* monoclinic Sb3 Se6 Y1 (P2$_1$/m, #11): r2SCAN+rVV10 volume per atom 26.9 Å³ per atom
* TlCl2 (I41/a), (001) surface: DFT-r2SCAN ionisation energy 7.71 eV
* monoclinic Ge1 O8 Ti3 (P2/m, #10): G₀W₀@r2SCAN (with r2SCAN's spin-orbit coupling added) calculated direct QP gap (G₀W₀+SOC) 3.38 eV, lowest direct bandgap relative to the fundamental bandgap (one-shot GW with spin-orbit interaction) 0.00 eV
* tetragonal Ni34 O40 Tc3 (I4/mmm, #139): r2SCAN+U volume per atom 9.6 Å³ per atom
* rhombohedral Cd2 Ge1 I6 (R-3m, #166): Boltzmann equation in r2SCAN+rVV10 average phonon linewidth-to-frequency ratio at 300 K from the Boltzmann transport equation with r2SCAN 10.20 %
* cubic O3 Rb3 Sb1 (P2$_1$3, #198): DFT-HSE06 calculated energy gap 4.34 eV
* langasite-type BNGS: DFT-r2SCAN lattice thermal conductivity along the a axis at 300 K from the Boltzmann transport equation with r2SCAN 2.37 W/m-K, phonon thermal conductivity along b at 300 K from r²SCAN Boltzmann transport calculations 2.37 W/m-K, lattice thermal conductivity along the c axis at 300 K (BTE, r2SCAN) 3.55 W/m-K, r2SCAN BTE mean free path Λ$_{50}$ at 50% thermal conductivity accumulation at 300 K 38.4 nm, mean κ$_{lat}$ at 300 K with no phonon–isotope scattering (r2SCAN phonon BTE) 2.77 W/m-K, τ$_{4ph}$⁻¹/τ$_{tot}$⁻¹ for heat-carrying modes (r2SCAN-BTE, T = 300 K) 8.6 %
* YHfZr2N4 (R3m): a learned potential, Reuss's bound at 300 K, on a structure that the potential relaxed and DFT didn't Reuss bulk modulus at 300 K from a machine-learning interatomic potential 240.8 GPa